Computed values

- Cu$_3$PS$_2$Se$_2$ (Pmn2$_1$), Bi-on-Se substitution (site 1 of 2), sublattice concentration 1/8: r²SCAN substitution energy E$_{sub}$ 1.8 eV
- ordered Cd$_{0.4}$Zn$_{0.6}$S$_{0.2}$Se$_{0.8}$ (R3m), Ga-on-Cd substitution (next to 3 S and 1 Se), sublattice concentration 1/8: PET-OMAD-S+D3(BJ) (machine-learned potential) substitution energy E$_{sub}$ 0.2 eV
- ZnTi$_4$ (I4/mmm), Nb-on-Ti substitution (next to 12 Ti), sublattice concentration 1/20: HSE substitution energy E$_{sub}$ 0.2 eV
- ordered In$_{0.125}$Ga$_{0.875}$Te$_{0.5}$S$_{0.5}$ (P3m1), As-on-Te substitution (site 2 of 4), sublattice concentration 1/12: GAM (remark: doubtful: it includes the strain energy of another functional's geometry) substitution energy E$_{sub}$ 1.0 eV
- PtCaSiGe$_2$ (I4mm), Cd-on-Ca substitution, sublattice concentration 1/5: DFT-LDA (remark: doubtful: it includes the strain energy of another functional's geometry) substitution energy E$_{sub}$ 3.3 eV
- Ga$_9$Ir$_2$ (Pc), Zn-on-Ga substitution (site 4 of 9), sublattice concentration 1/36: r²SCAN substitution energy E$_{sub}$ 0.2 eV
- Ga$_2$Hf$_5$C$_3$ (C2/m), B-on-C substitution (site 2 of 2), sublattice concentration 1/9: PET-OMat-S (machine-learned potential) substitution energy E$_{sub}$ 1.1 eV
- ordered ZnS$_{0.75}$Se$_{0.25}$ (R3m), Hg-on-Zn substitution (site 3 of 4), sublattice concentration 1/16: OFR2 (remark: doubtful: it includes the strain energy of another functional's geometry) substitution energy E$_{sub}$ 1.5 eV
- Al$_2$ScYN$_4$ (R3m), Sr-on-Y substitution, sublattice concentration 1/4: BLYP (remark: doubtful: it includes the strain energy of another functional's geometry) substitution energy E$_{sub}$ 3.8 eV
- Rh$_2$Mg (Fd-3m), In-on-Mg substitution, sublattice concentration 1/8: HSE substitution energy E$_{sub}$ 0.3 eV
- RuYKH$_6$ (F-43m), Rb-on-K substitution, sublattice concentration 1/8: DFT-LDA (remark: doubtful: it includes the strain energy of another functional's geometry) substitution energy E$_{sub}$ 0.9 eV
- KH$_4$F$_5$ (I4$_1$/a), Se-on-F substitution (3-fold site), sublattice concentration 1/20: SevenNet-l3i5 (machine-learned potential) substitution energy E$_{sub}$ 4.7 eV
- NiV$_7$ (Im-3m), Co-on-Ni substitution, sublattice concentration 1/4: r²SCAN substitution energy E$_{sub}$ -0.1 eV
- MgZrF6 (Fm-3m), V substituting for Zr, 1 in 4: HSE (remark: doubtful: it includes the strain energy of another functional's geometry) substitution energy E$_{sub}$ 4.5 eV
- V$_2$Si$_2$O$_7$ (Fd-3m), F-on-O substitution (next to 4 V), sublattice concentration 1/28: r²SCAN substitution energy E$_{sub}$ 1.2 eV
- Ag$_4$Rb$_2$S$_3$ (C2/m), I-on-S substitution (site 3 of 3), sublattice concentration 1/12: AM05 (remark: doubtful: it includes the strain energy of another functional's geometry) substitution energy E$_{sub}$ 0.5 eV
- Rb$_2$N$_3$I (P4/mbm), As-on-N substitution (5-fold site), sublattice concentration 1/12: HSE substitution energy E$_{sub}$ 1.1 eV
- Al$_2$CuNiPt$_2$Ti$_2$ (P-4m2), Ga-on-Cu substitution, sublattice concentration 1/4: GGA-PBEsol substitution energy E$_{sub}$ 0.2 eV
- MoNb$_2$Ta$_5$C$_8$ (C2/m), W-on-Nb substitution, sublattice concentration 1/4: r²SCAN substitution energy E$_{sub}$ 1.8 eV
- Sn$_2$Ag$_3$Au$_7$ (P2/m), Bi-on-Sn substitution, sublattice concentration 1/4: r²SCAN substitution energy E$_{sub}$ 0.4 eV
- Cd3Zn4Se7 (R3), In substituting for Cd, 1 in 6: r²SCAN substitution energy E$_{sub}$ 1.2 eV
- ordered K$_{0.5}$Na$_{0.5}$C (Pnma), Rb-on-K substitution, sublattice concentration 1/8: GGA-PBEsol substitution energy E$_{sub}$ 0.1 eV
- Cd$_5$MgS$_2$Se$_4$ (R3), P-on-Se substitution (next to 3 Cd and 1 Mg), sublattice concentration 1/8: r²SCAN+D3(BJ) (remark: doubtful: it includes the strain energy of another functional's geometry) substitution energy E$_{sub}$ 2.6 eV
- AgPdO$_3$ (Cmmm), C-on-O substitution (3-fold site), sublattice concentration 1/18: r²SCAN substitution energy E$_{sub}$ 3.6 eV